PdLi2Cl6(0001) slab (space group P-31m, No. 162)
functional: HSE06, with the vacuum from r²SCAN+rVV10
ionisation energy calculated with HSE06: 8.78 eV
electron affinity χ of the lowest-energy surface calculated with HSE06: 5.97 eV

Be3Te2Se(100) slab (space group Cmc21, No. 36)
functional: HSE06, with the vacuum from r²SCAN
ionisation energy calculated with HSE06: 5.77 eV
EA (HSE06): 2.57 eV